K₃B₅O₈(OH)₂ in C2
functional: r²SCANh
magnetic moment: 0.0 μB/atom

CuInSnS₄ thiospinel in Imma, carriers: holes
functional: HSE06 with spin-orbit coupling where it matters, at 300 K
m*_DOS,h (HSE06): 3.79 m_0

CaMnO₃ in Pnma
functional: r2SCAN
volume per atom: 10 Å3/atom

delafossite YCuO2 in R-3m
functional: HSE06
mean free path above which phonons carry half of the heat at room temperature (Boltzmann transport, HSE06): 188.6 nm
four-phonon scattering fraction for heat-carrying phonons at room temperature (BTE, HSE06): 9.0 %
phonon thermal conductivity in the direction of highest conductivity at room temperature from HSE06 Boltzmann transport calculations: 36.74 W/(m·K)

CaPtGe in Pnma, (201) slab
functional: r2SCAN
γ_surf: 1.0 J/m2

ScNbNi₂Sn₂ in R3m
functional: r²SCAN+rVV10
compression modulus: 133 GPa

Mn₃NiP₂ in P6̄2m
functional: r2SCAN
remark: the magnetic order is undecided
maximum on-site magnetic moment: 3.49 μ_B
μ_0M_s: 0.72 T
absolute value of the spin polarization at EF: 21 %
FM stabilisation energy against the most favourable competing order: -35 meV per magnetic atom

Bi(N₃)₃ in P1̄
functional: r²SCAN+rVV10 with the gap of HSE06, with independent particles
max. principal optical refractive index extrapolated to zero photon energy: 2.45
E0 (Wemple-DiDomenico model): 5.8 eV